{"formula": "InGaTe2", "sg": "P4/mmm", "xc": "r2SCAN", "unit-cell parameter a [Å]": 4.268, "cell length c [Å]": 6.141, "crystal density [g/cm³]": 6.529, "average nearest-neighbour interatomic distance [Å]": 3.018, "minimum first-shell distance around Ga [Å]": 3.018, "maximum distance from Ga to its first-shell neighbors [Å]": 3.071}
{"formula": "Ta3CrMo2", "sg": "P4/mmm", "xc": "HSE06", "cell volume per atom [Å^3/atom]": 15.9}
{"formula": "Mg4TeSe3", "sg": "Pm-3m", "case": "-2% biaxial strain in the (111) plane", "xc": "PET-OMat-S (machine-learned potential)", "strain energy Es [meV/atom]": 6.802, "⟨σ∥⟩ (tension positive) [GPa]": -2.504}
{"formula": "ordered Sn0.25Ge0.625Si0.125", "sg": "P3m1", "case": "+1.5% uniaxial strain along [0001]", "xc": "r2SCAN", "unit-cell parameter a [Å]": 4.144, "cell length c [Å]": 13.83, "crystal density [g/cm³]": 5.075, "average nearest-neighbour interatomic distance [Å]": 2.503, "minimum first-shell distance around Sn [Å]": 2.571, "maximum distance from Sn to its first-shell neighbors [Å]": 2.696}